Computed values

Within r2SCAN+rVV10 with HSE06 band edges, P-4m2 InGaAs2(100) [zincblende (110)] on Fm-3m PbTe(100) is found to have a valence offset (film less substrate) of 0.0132 eV and a conduction offset (film less substrate) of 0.187 eV.
Within r2SCAN+rVV10 with HSE06 band edges, Fd-3m Si(111) on R-3m YOF(01-12), fit 2 is found to have a valence offset (film less substrate) of 3.48 eV and a conduction offset (film less substrate) of -2.07 eV.
Within r2SCAN+rVV10, a bilayer with MoSSe on top of WTeS is found to have a binding energy of 17.7 meV/Å², a spacing of 3.47 Å and an interface dipole of -0.0474 eV.
ZrSiO4(100) on CaZn2P2(0001) was studied in r2SCAN+rVV10 with HSE06 band edges, where its valence offset (film less substrate) equals -4.55 eV and its conduction offset (film less substrate) equals 0.440 eV.
Ag(110) on top of Te3SeO8(001) was studied in r2SCAN+rVV10 (remark: this method failed a lab check: work of separation), where its work of separation equals 0.396 J/m².
Within r2SCAN+rVV10, ferroelectric orthorhombic HfO2(100) on top of GeS(001) is found to have a work of separation of 0.410 J/m², a shortest distance across of 2.80 Å and an interface dipole of 0.340 eV.
Within r2SCAN+rVV10 with HSE06 band edges, Si(111) on Ba3As2O8(0001) is found to have a valence offset (film less substrate) of 1.60 eV and a conduction offset (film less substrate) of -3.55 eV.
Pt2Te3(0001) on top of Ra(110) was studied in r2SCAN+rVV10, where its work of separation equals 1.10 J/m², its shortest distance across equals 3.35 Å and its contact potential equals 2.32 eV.